DFT results

formula	symmetry	case	method	atomic volume [Å³ per atom]
SrMnSbF	P4/nmm, #129	biaxial ε$_{∥}$ = -0.75%, (001) plane	DFT-PBEsol	20.6
A15 Cr$_{3}$Ge	-	-	DFT-PBE	12.0